Computed values

HSE run on UCr2O6 (P-31m) finished: calculated least direct gap = 2.74 eV
HSE run on AlCuGe2As4 (I-4) finished: calculated least direct gap = 0.95 eV, density = 5.00 g/cm³, energy above competing phases = -1 meV/atom
HSE run on Pb2CaF6 (I4/mmm) finished: calculated least direct gap = 6.09 eV
HSE run on zeolite ABW-type LiZnAsO4·H2O finished: calculated least direct gap = 5.46 eV
BEEF-vdW run on InPbBr3 (R-3) finished: calculated least direct gap = 2.64 eV
HSE run on platinum diselenide (PtSe2) (R-3m) finished: calculated least direct gap = 1.65 eV
HSE run on BaKSCl (R3m) finished: calculated least direct gap = 3.33 eV
B3LYP run on W2BeMgN4 (R3m) finished: calculated least direct gap = 1.34 eV, density = 9.99 g/cm³
HSE run on BiTlF4 (P2_1/m) finished: calculated least direct gap = 4.93 eV
HSE run on CuMg2Sr2P3 (P6_3/mmc) finished: calculated least direct gap = 1.94 eV
HSE run on SnCaI4 (Pmm2) finished: calculated least direct gap = 2.02 eV
rev-vdW-DF2 run on PbMgSe2 (Pmmn) finished: calculated least direct gap = 1.37 eV
HSE run on TmOCl (R-3m) (remark: 4f levels left out) finished: calculated least direct gap = 6.47 eV
HSE run on Al2HgSe4 (Fd-3m) finished: calculated least direct gap = 1.42 eV, calculated band gap with spin-orbit coupling = 1.28 eV, density = 5.90 g/cm³, energy above competing phases = 41 meV/atom; vs experiment: density = 6.06 g/cm³ (spinel, metastable high-pressure phase, X-ray density)
HSE run on NbInOF4 (P2_1/c) finished: calculated least direct gap = 3.07 eV
HSE run on AlSe (Pnnm) finished: calculated least direct gap = 2.35 eV